DFT results

When Hf2S3Se [P3m1] (+2.25% shear strain between [0001] and [11-20]) is calculated with HSE06 hybrid DFT, the theoretical electronic band gap is 1.26 eV.
We ran r2SCAN meta-GGA on O6RuSr2Ti [I4/m, no. 87] (uniaxially strained by -1.5% along [001]) and found that its volume per atom is 12.0 Å³/atom.
When Al3BGa2P6 [P3m1, no. 156] is calculated with PET-OMAD-S (machine-learned potential), the formation energy from the elements is -0.34 eV per atom.
When B2FePd [Imma, no. 74] is calculated with PET-OMat-S (machine-learned potential), the volume per atom is 9.2 Å³/atom.
When an ultrathin sheet of Bi2GeTe4 (-1.6% in-plane uniaxial strain perpendicular to the shortest lattice vector) is calculated with HSE06@PBE, the valence band maximum below the vacuum level is 5.38 eV.
When TbH2 [Fm-3m] (-1.5% biaxial strain in the (111) plane) is calculated with DFT (PBEsol) (remark: not the ground state), the net magnetization is 1.97 μB/atom.
When Pt5S7Se3 [P3m1] is calculated with rev-vdW-DF2, the volume per atom is 18.9 Å³/atom.
When Fe5CoNi4 [P2/m] (+0.5% biaxial strain in the (001) plane) is calculated with MEAM (force field), the energy relative to the unstrained structure is 0.615 meV atom⁻¹ and the average in-plane stress (tensile positive) is 1.733 GPa.